Simulation summary

With DFT (r2SCAN), we obtain for trigonal NaSrZn$_{2}$Ge$_{2}$ [P$\bar{3}$m1] a largest atomic magnetic moment of 0.04 μ_B, a saturation magnetisation μ_0M_s of 0.02 T, a magnitude of the spin polarization at the Fermi level of 26 % and an energy by which FM order is favored over the best competing order of 0.0 meV per magnetic atom.